Computed values

Q: What does HSE give for In4AlP3Sb2 in Imm2 (at 8 GPa)?
A: The calculated minimum vertical band gap is 1.126 eV.

Task: estimate the HSE result for Cd2Mg4Se3Te3 in P3m1.
Answer: formation energy per atom -1.02 eV/atom